Computed values

At the B2GP-PLYP-D3(BJ)//ωB97X-D3(BJ) level, the gas-phase ion-pair formation e⁻ + AlMe2(OAc) → AlMe(OAc)⁺ + CH3⁻ + e⁻ (remark: not checked against measurements) shows a thermochemical threshold energy at 0 K of 9.61 eV.

At the ωB97M-V//ωB97X-D3(BJ) level, the gas-phase ion-pair formation e⁻ + AlH(NEtMe) → AlH⁻ + NEtMe⁺ (rearranged) + e⁻ (remark: not checked against measurements) shows a thermochemical threshold energy at 0 K of 7.40 eV.